DFT results

When the dissociation of adsorbed CH₃CH₂C(O)CHCCCH into adsorbed CH₂CH₂C(O)CHCCCH and H on Ir(100) is calculated with harmonic transition-state theory on rev-vdW-DF2 (remark: this method missed its lab check on barriers), the 200 °C forward rate constant, log10(k/s⁻¹) is 9.1, the 300 °C forward rate constant, log10(k/s⁻¹) is 9.6, the 400 °C forward rate constant, log10(k/s⁻¹) is 10.1 and the log10 kb (s⁻¹ per site, unit coverages) at 300 °C is 5.8.
When the reaction SiCl4* → SiCl3* + Cl* on Si-terminated IrSi(011) (axes b < a < c) precovered with 3.8 PF3 per nm² (slab area 1.57 × 10⁻¹⁴ cm² per cell) is calculated with harmonic transition-state theory on optB88-vdW//rev-vdW-DF2 (remark: the same calculation in rev-vdW-DF2 missed its lab check on clean surfaces' barriers; may be too fast, as any rise to the separated fragments isn't counted), the 200 °C forward rate constant, log10(k/s⁻¹) is -3.5, the 300 °C forward rate constant, log10(k/s⁻¹) is -0.8, the 400 °C forward rate constant, log10(k/s⁻¹) is 1.1 and the log10 γ (reaction probability per gas-phase collision with the surface, no blocking by the layer, 300 °C) is -11.7.
We ran harmonic transition-state theory on RPBE//rev-vdW-DF2 on the reaction (CH₃)₂NNH₂* → N(CH₃)₂* + NH₂* on Ru(0001) precovered with 0.6 cymene per nm² (1.59 nm² cell, cymene: p-cymene) (remark: may be too fast, as any rise to the separated fragments isn't counted) and found that its 200 °C forward rate constant, log10(k/s⁻¹) is 11.1, its 300 °C forward rate constant, log10(k/s⁻¹) is 11.5 and its 400 °C forward rate constant, log10(k/s⁻¹) is 11.8.
We ran harmonic transition-state theory on optB88-vdW//rev-vdW-DF2 on the Langmuir–Hinshelwood step RhCl(PF₃)₂* + Si* → Rh(PF₃)₂* + SiCl* on the (211) surface of Rh precovered with 4.5 Si per nm² (slab area 1.78 × 10⁻¹⁴ cm² per cell) (remark: the same calculation in rev-vdW-DF2 missed its lab check on clean surfaces' barriers; a bond is so stretched that an adsorbate may be little more than its pieces; it may split as it lands; may be too fast, as any rise to the separated fragments isn't counted) and found that its log10 of the forward rate coefficient in s⁻¹ per surface site at 200 °C, for unit coverages of the reactants is 6.4, its log10 of the forward rate coefficient in s⁻¹ per surface site at 300 °C, for unit coverages of the reactants is 7.5 and its log10 of the forward rate coefficient in s⁻¹ per surface site at 400 °C, for unit coverages of the reactants is 8.3.
When (CH₃)₃CNH₂(ad) → (CH₃)₃CNH(ad) + H(ad) on EtCp/Mo(110) (EtCp precoverage 2.3 × 10¹⁴ cm⁻²) (slab area 1.75 × 10⁻¹⁴ cm² per cell) is calculated with harmonic transition-state theory on rev-vdW-DF2 (remark: this method missed its lab check on clean surfaces' barriers; may be too fast, as any rise to the separated fragments isn't counted), the 200 °C forward rate constant, log10(k/s⁻¹) is 6.5, the 300 °C forward rate constant, log10(k/s⁻¹) is 7.5 and the 400 °C forward rate constant, log10(k/s⁻¹) is 8.3.
When *CH₃C(CH₂)CH₃ → *CH₃C(CH₂)CH₂ + *H on NiAl(100) (Al-terminated) is calculated with harmonic transition-state theory on optB88-vdW//rev-vdW-DF2 (remark: the same calculation in rev-vdW-DF2 missed its lab check on barriers), the 200 °C forward rate constant, log10(k/s⁻¹) is 2.3, the 300 °C forward rate constant, log10(k/s⁻¹) is 4.0, the 400 °C forward rate constant, log10(k/s⁻¹) is 5.3, the log10 kb (s⁻¹ per site, unit coverages) at 300 °C is -0.4 and the log10 of the reactive uptake coefficient per gas-surface collision at T = 300 °C is 0.0.
We ran harmonic transition-state theory on r²SCAN+rVV10//rev-vdW-DF2 on the reaction Zr(C2H5)CpCl2* → ZrCpCl2* + C2H5* on Al-terminated D023-ZrAl3(110) (remark: the same calculation in rev-vdW-DF2 missed its lab check on barriers; a bond is so stretched that an adsorbate may be little more than its pieces) and found that its 200 °C forward rate constant, log10(k/s⁻¹) is 12.2, its 300 °C forward rate constant, log10(k/s⁻¹) is 12.3 and its 400 °C forward rate constant, log10(k/s⁻¹) is 12.3.
We ran harmonic transition-state theory on RPBE//rev-vdW-DF2 on the reaction Al(N(CH3)2)2(Cp)* → Al(N(CH3)2)2* + (Cp)* on Al/Cu-terminated θ-CuAl2(101) (remark: the surface itself rearranges; the saddle has no imaginary mode on a rigid slab) and found that its 200 °C forward rate constant, log10(k/s⁻¹) is 10.6, its 300 °C forward rate constant, log10(k/s⁻¹) is 11.1 and its 400 °C forward rate constant, log10(k/s⁻¹) is 11.4.
When the reaction AlH2(Cp)* → AlH(Cp)* + H* on Al/Cu-terminated η2-CuAl(001) (axes b < c < a) is calculated with harmonic transition-state theory on optB88-vdW//rev-vdW-DF2 (remark: the same calculation in rev-vdW-DF2 missed its lab check on barriers; no saddle was found on the path), the 200 °C forward rate constant, log10(k/s⁻¹) is 9.9, the 300 °C forward rate constant, log10(k/s⁻¹) is 10.6, the 400 °C forward rate constant, log10(k/s⁻¹) is 11.2, the log10 kb (s⁻¹ per site, unit coverages) at 300 °C is 11.5 and the log10 of the reactive uptake coefficient per gas-surface collision at T = 300 °C is 0.0.
When the reaction Ru(dmbd)(CO)3* → Ru(CO)3* + dmbd* on Al-terminated RuAl(100) precovered with 22.3 Ru per nm² (1.61 nm² cell, dmbd: 2,3-dimethylbutadiene) is calculated with harmonic transition-state theory on rev-vdW-DF2 (remark: this method missed its lab check on clean surfaces' barriers; an adsorbed state may be short-lived; it may split as it lands; the surface itself rearranges; the layer rearranges into a higher form than its reference, and a lower one may exist; the search may have missed a lower arrangement of the layer; no saddle was found on the path; may be too fast, as any rise to the separated fragments isn't counted), the 200 °C forward rate constant, log10(k/s⁻¹) is 12.1, the 300 °C forward rate constant, log10(k/s⁻¹) is 12.4 and the 400 °C forward rate constant, log10(k/s⁻¹) is 12.5.
We ran harmonic transition-state theory on optB88-vdW//rev-vdW-DF2 on the reaction Zr(CH3O)(MeCp)2(CH2)* → Zr(CH3O)(MeCp)2* + CH2* on Si-terminated ZrSi2(021) (axes c < a < b) (remark: the same calculation in rev-vdW-DF2 missed its lab check on barriers) and found that its 200 °C forward rate constant, log10(k/s⁻¹) is 5.2, its 300 °C forward rate constant, log10(k/s⁻¹) is 6.5, its 400 °C forward rate constant, log10(k/s⁻¹) is 7.4 and its log10 kb (s⁻¹ per site, unit coverages) at 300 °C is 7.9.
When the reaction Co(tmeda)Cl2* → Co(tmeda)Cl* + Cl* on Co/Si-terminated CoSi(100) precovered with 10.2 H per nm² (1.56 nm² cell, tmeda: tetramethylethylenediamine) is calculated with harmonic transition-state theory on r²SCAN+rVV10//rev-vdW-DF2 (remark: the same calculation in rev-vdW-DF2 missed its lab check on clean surfaces' barriers; the energy of spin polarization is rev-vdW-DF2's; the slab's lower magnetic state isn't used; may be too fast, as any rise to the separated fragments isn't counted; may be off by tenths of an eV, from the treatment of spin), the 200 °C forward rate constant, log10(k/s⁻¹) is 12.0, the 300 °C forward rate constant, log10(k/s⁻¹) is 12.4 and the 400 °C forward rate constant, log10(k/s⁻¹) is 12.7.
We ran harmonic transition-state theory on r²SCAN+rVV10//rev-vdW-DF2 on the reaction SiBr3N(CH3)2* → N(CH3)2* + SiBr3* on Si-terminated HfSi(210) (axes b < c < a) (remark: the same calculation in rev-vdW-DF2 missed its lab check on barriers; the path may rise further; a lower path, on which other bonds change too, may exist; only an estimate, as no saddle converged) and found that its 200 °C forward rate constant, log10(k/s⁻¹) is 6.3, its 300 °C forward rate constant, log10(k/s⁻¹) is 7.1, its 400 °C forward rate constant, log10(k/s⁻¹) is 7.7, its log10 kb (s⁻¹ per site, unit coverages) at 300 °C is -5.5 and its log10 of the reactive uptake coefficient per gas-surface collision at T = 300 °C is -1.1.
When the surface reaction cyclo[C(CH₃)CH₂CH₂CH₂CH₂](ads) → cyclo[C(CH₃)CH₂CH₂CH₂CH](ads) + H(ads) on ScSi(010) with Sc/Si termination (cell with c < a < b) is calculated with harmonic transition-state theory on r²SCAN+rVV10//rev-vdW-DF2 (remark: the same calculation in rev-vdW-DF2 missed its lab check on barriers), the 200 °C forward rate constant, log10(k/s⁻¹) is 5.3, the 300 °C forward rate constant, log10(k/s⁻¹) is 6.7, the 400 °C forward rate constant, log10(k/s⁻¹) is 7.7 and the log10 kb (s⁻¹ per site, unit coverages) at 300 °C is 7.0.
When the reaction Al(C2H5)2(Cp)* → Al(C2H5)2* + (Cp)* on Al-terminated Ni2Al3(10-11) is calculated with harmonic transition-state theory on r²SCAN+rVV10//rev-vdW-DF2 (remark: the same calculation in rev-vdW-DF2 missed its lab check on barriers; an adsorbate's ring lies on the surface, and has nearly left its metal; the barrier may be too low, as DFT didn't follow the whole path), the 200 °C forward rate constant, log10(k/s⁻¹) is 9.7, the 300 °C forward rate constant, log10(k/s⁻¹) is 10.0 and the 400 °C forward rate constant, log10(k/s⁻¹) is 10.2.
We ran harmonic transition-state theory on optB88-vdW//rev-vdW-DF2 on the surface reaction MoBr₄* + SiI₃* → MoBr₃* + SiBrI₃* on the mixed Mo/Si-terminated (110) surface of tetragonal MoSi₂ (remark: the same calculation in rev-vdW-DF2 missed its lab check on barriers) and found that its log10 of the forward rate coefficient in s⁻¹ per surface site at 200 °C, for unit coverages of the reactants is 1.9, its log10 of the forward rate coefficient in s⁻¹ per surface site at 300 °C, for unit coverages of the reactants is 3.8, its log10 of the forward rate coefficient in s⁻¹ per surface site at 400 °C, for unit coverages of the reactants is 5.2 and its log10 kb (s⁻¹ per site, unit coverages) at 300 °C is 11.8.
We ran harmonic transition-state theory on optB88-vdW//rev-vdW-DF2 on the surface reaction SiH₃CH₃_ad → SiH₂CH₃_ad + H_ad on Si-terminated Mo₃Si(110) in the presence of 11.1 coadsorbed C per nm² (slab area 1.35 × 10⁻¹⁴ cm² per cell) (remark: the same calculation in rev-vdW-DF2 missed its lab check on clean surfaces' barriers; the surface itself rearranges; the layer rearranges into a lower form than its reference; an adsorbed state may be short-lived; it may split as it lands; the layer has a lower arrangement that the search missed; counts from the reactant's rearranged layer; may include a further rebuilding of the surface) and found that its 200 °C forward rate constant, log10(k/s⁻¹) is 6.2, its 300 °C forward rate constant, log10(k/s⁻¹) is 7.1 and its 400 °C forward rate constant, log10(k/s⁻¹) is 7.8.
When the reaction Si2Cl6* → SiCl2SiCl3* + Cl* on Si-terminated NbSi2(10-12) precovered with 7.8 Cl per nm² (1.53 nm² cell) is calculated with harmonic transition-state theory on RPBE//rev-vdW-DF2 (remark: the surface itself rearranges; the layer rearranges into a lower form than its reference; counts from the reactant's rearranged layer; only an estimate, as no saddle converged; may be too fast, as any rise to the separated fragments isn't counted; the reactant is unbound in this method, so this means little), the 200 °C forward rate constant, log10(k/s⁻¹) is -27.7, the 300 °C forward rate constant, log10(k/s⁻¹) is -20.9 and the 400 °C forward rate constant, log10(k/s⁻¹) is -16.1.
We ran harmonic transition-state theory on optB88-vdW//rev-vdW-DF2 on Ti(CH₃)Cl₃(ads) → Ti(CH₂)Cl₃(ads) + H(ads) on Si-terminated C54-TiSi₂(111), H-precovered at 17.6 nm⁻² (slab area 1.36 × 10⁻¹⁴ cm² per cell) (remark: the same calculation in rev-vdW-DF2 missed its lab check on clean surfaces' barriers; the surface itself rearranges; the layer rearranges into a higher form than its reference, and a lower one may exist; it may split as it lands; the layer has a lower arrangement that the search missed; the search may have missed a lower arrangement of the layer; may include a further rebuilding of the surface; may be too fast, as any rise to the separated fragments isn't counted) and found that its 200 °C forward rate constant, log10(k/s⁻¹) is -2.2, its 300 °C forward rate constant, log10(k/s⁻¹) is 0.5 and its 400 °C forward rate constant, log10(k/s⁻¹) is 2.3.
When the reaction Si2Cl6* → SiCl2SiCl3* + Cl* on Ni/Si-terminated NiSi(111) precovered with 0.6 iPr-dad per nm² (1.54 nm² cell, iPr-dad: 1,4-diisopropyl-1,4-diazabutadiene) is calculated with harmonic transition-state theory on optB88-vdW//rev-vdW-DF2 (remark: the same calculation in rev-vdW-DF2 missed its lab check on clean surfaces' barriers; may be too fast, as any rise to the separated fragments isn't counted), the 200 °C forward rate constant, log10(k/s⁻¹) is 6.6, the 300 °C forward rate constant, log10(k/s⁻¹) is 7.7, the 400 °C forward rate constant, log10(k/s⁻¹) is 8.4 and the log10 γ (reaction probability per gas-phase collision with the surface, no blocking by the layer, 300 °C) is -2.1.
We ran harmonic transition-state theory on rev-vdW-DF2 on the reaction TiCpCl3* → TiCpCl2* + Cl* on Al-terminated Al3Ti(110) precovered with 7.1 CH3 per nm² (slab area 1.4 × 10⁻¹⁴ cm² per cell) (remark: this method missed its lab check on clean surfaces' barriers; an adsorbed state may be short-lived; the layer has a lower arrangement that the search missed; the saddle has no imaginary mode on a rigid slab; the program warned about an electronic state; the search may have missed a lower arrangement of the layer; the layer is metastable; may be too fast, as any rise to the separated fragments isn't counted) and found that its 200 °C forward rate constant, log10(k/s⁻¹) is 2.7, its 300 °C forward rate constant, log10(k/s⁻¹) is 4.5 and its 400 °C forward rate constant, log10(k/s⁻¹) is 5.7.
We ran harmonic transition-state theory on r²SCAN+rVV10//rev-vdW-DF2 on the reaction CoCp(CO)2* → Co(CO)2* + (Cp)* on Si-terminated CoSi2(111) precovered with 6.1 I per nm² (slab area 1.49 × 10⁻¹⁴ cm² per cell) (remark: the same calculation in rev-vdW-DF2 missed its lab check on clean surfaces' barriers; the layer rearranges into a higher form than its reference, and a lower one may exist; the search may have missed a lower arrangement of the layer; a lower path may have been missed; only an estimate, as no saddle converged; may be too fast, as any rise to the separated fragments isn't counted; DFT didn't follow the whole path) and found that its 200 °C forward rate constant, log10(k/s⁻¹) is -4.4, its 300 °C forward rate constant, log10(k/s⁻¹) is -1.6, its 400 °C forward rate constant, log10(k/s⁻¹) is 0.3 and its log10 γ (reaction probability per gas-phase collision with the surface, no blocking by the layer, 300 °C) is -13.9.